According to DFT-r2SCAN, BaAuPb6 (P4/mmm) has a DOS within ~0.4 eV of E_F of 0.382 states/eV per atom.

According to MVS, substitutional Zr on the Al site (6-fold site) in δ-Pd2Al3 (dopant: Zr, 3.7%) has a DOS within ~0.4 eV of E_F of 0.235 states/eV per atom.

At the AM05 level, substitutional Re on the Mn site (10-fold site) in MnRhBi3 (No. 12) (sublattice concentration 1/6) shows a DOS within ~0.4 eV of E_F of 0.623 states/eV per atom, a DOS spin polarization near E_F of -15.42 %, a total magnetic moment per cell of 18.08 μ_B and a largest local spin magnetic moment μ_spin of 3.938 μ_B.

According to DFT-r2SCAN, the neutral S vacancy (site 1 of 2) in La8P4S3 (No. 12) (simulation box of 30 atoms) has a DOS within ~0.4 eV of E_F of 0.627 states/eV per atom.

At the SOGGA level, TiAuIn2 (P4/mmm) shows a DOS within ~0.4 eV of E_F of 0.555 states/eV per atom.

According to r2SCAN+SOC, Ti4In9Hg (No. 6) (pair in the close arrangement) (remark: doubtful: the average over energy may be far from the value at the Fermi level itself, and can even change the other way) has a DOS within ~0.4 eV of E_F of 0.675 states/eV per atom.

At the DFT-PBEsol level, HfCrPt6 (No. 123) shows a DOS within ~0.4 eV of E_F of 0.860 states/eV per atom, a DOS spin polarization near E_F of 54.11 % and a largest local spin magnetic moment μ_spin of 2.976 μ_B.

At the optB88-vdW level, Mo2RuAl5 (No. 123) shows a DOS within ~0.4 eV of E_F of 0.723 states/eV per atom.

According to DFT-r2SCAN, P substituting for Se (site 2 of 4) in TaMo4S6Se4 (Cm) (1 in 8) has a DOS within ~0.4 eV of E_F of 0.290 states/eV per atom.

According to HSE03, Ti3Ir2NiAl3 (P-62m) (remark: doubtful: the average over energy may be far from the value at the Fermi level itself, and can even change the other way) has a DOS within ~0.4 eV of E_F of 0.210 states/eV per atom.

According to DFT-HSE06, a neutral Ni antisite on the Mo site in Mo2RhNi (No. 47) (simulation box of 32 atoms) has a DOS within ~0.4 eV of E_F of 0.596 states/eV per atom.

At the SG4 level, Ti5WZn2 (I4/mmm) shows a DOS within ~0.4 eV of E_F of 1.309 states/eV per atom.

At the DFT-r2SCAN level, substitutional Sn on the In site in Heusler HfAu2In (sublattice concentration 1/8) shows a DOS within ~0.4 eV of E_F of 0.325 states/eV per atom.

According to DFT-HSE06, CrPt6Sb (No. 123) has a DOS within ~0.4 eV of E_F of 0.384 states/eV per atom, a DOS spin polarization near E_F of -2.48 % and a largest local spin magnetic moment μ_spin of 3.495 μ_B.

At the DFT (LDA) level, IrIn8O8 (No. 139) shows a DOS within ~0.4 eV of E_F of 0.338 states/eV per atom and a largest local spin magnetic moment μ_spin of 0.000 μ_B.

At the DFT-r2SCAN level, substitutional Nb on the Al site in Co2AlSi2 (No. 164) (sublattice concentration 1/6) shows a DOS within ~0.4 eV of E_F of 0.284 states/eV per atom.

At the r2SCAN+rVV10 level, Sn substituting for As (next to 1 Ga and 3 In) in In5GaN4As2 (P1) (1 in 4) shows a DOS within ~0.4 eV of E_F of 0.072 states/eV per atom.

According to DFT-r2SCAN, Sc3Ni2Cu3 (P-62m) has a DOS within ~0.4 eV of E_F of 0.681 states/eV per atom.

At the DFT-HSE06 level, the neutral Ge vacancy (4-fold site) in GeS (germanium(II) sulfide) (No. 38) (simulation box of 24 atoms) shows a DOS within ~0.4 eV of E_F of 0.186 states/eV per atom.

At the DFT-r2SCAN level, Zr3Co3Zn2Hg (No. 38) shows a DOS within ~0.4 eV of E_F of 0.748 states/eV per atom, a DOS spin polarization near E_F of -12.62 % and a largest local spin magnetic moment μ_spin of 0.878 μ_B.

According to HISS, MoP2 (molybdenum diphosphide) (No. 36) has a DOS within ~0.4 eV of E_F of 0.112 states/eV per atom.

At the DFT-r2SCAN level, substitutional Ag on the Zn site in Zr5ZnSn3 (No. 193) (sublattice concentration 1/4) shows a DOS within ~0.4 eV of E_F of 0.690 states/eV per atom.

At the DFT-r2SCAN level, Ti4MnSe8 (No. 119) shows a DOS within ~0.4 eV of E_F of 0.501 states/eV per atom, a DOS spin polarization near E_F of 76.45 % and a largest local spin magnetic moment μ_spin of 4.299 μ_B.

According to r2SCAN+rVV10, substitutional vanadium on the Ti site in ScTi2Fe3 (No. 123) (sublattice concentration 1/8) has a DOS within ~0.4 eV of E_F of 0.502 states/eV per atom.

According to DFT (LDA), Sc2AgGa2 (P4/mbm) has a DOS within ~0.4 eV of E_F of 0.659 states/eV per atom.

At the DFT-r2SCAN level, MgY3Co8 (No. 160) shows a DOS within ~0.4 eV of E_F of 0.818 states/eV per atom, a DOS spin polarization near E_F of -51.36 % and a largest local spin magnetic moment μ_spin of 1.707 μ_B.

According to optB88-vdW, RuNiCu8Al2 (No. 156) has a DOS within ~0.4 eV of E_F of 0.537 states/eV per atom.

According to DFT-PBEsol, In substituting for Mg in CaMg2Au2 (I4/mmm) (1 in 10) has a DOS within ~0.4 eV of E_F of 0.444 states/eV per atom.

At the DFT-HSE06 level, the neutral N vacancy (next to 3 Hf and 3 Y) in Y2Hf2N3 (No. 12) (simulation box of 35 atoms) shows a DOS within ~0.4 eV of E_F of 0.320 states/eV per atom.

According to vdW-DF-cx, Pd5Sn (No. 65) has a DOS within ~0.4 eV of E_F of 0.773 states/eV per atom.

According to MS-PBEl, the neutral He interstitial in Cu2InO4 (No. 88) (simulation box of 28 atoms) has a DOS within ~0.4 eV of E_F of 0.197 states/eV per atom, a DOS spin polarization near E_F of 48.59 % and a largest local spin magnetic moment μ_spin of 0.544 μ_B.

At the DFT-PBEsol level, the neutral N vacancy (next to 3 Hf and 3 Zr) in Hf6ZrC3N4 (No. 12) (simulation box of 42 atoms) shows a DOS within ~0.4 eV of E_F of 0.231 states/eV per atom.